crystal; space group; case; functional; volume [Å³/atom]
orthorhombic Al3GaN4; Pmc21, no. 26; Pmc21 atomic arrangement with 42% mixed pairs; MACE-MPA-0 (machine-learned potential); 10.9
hexagonal TiHfSbP; P63mc, no. 186; -; PBE; 19.4